Computed values

crystal, system, theory, remark, "ionization energy of occupied level 8, counted from the highest, degenerate levels grouped [eV]", "ionization energy of occupied level 9, counted from the highest, degenerate levels grouped [eV]", "ionization energy of occupied level 10, counted from the highest, degenerate levels grouped [eV]"
gaseous CH2FBr, name: bromofluoromethane, G0W0@ωB97X-D3(BJ)//ωB97X-D3(BJ), not checked against measurements, 22.6, 26.0, 38.4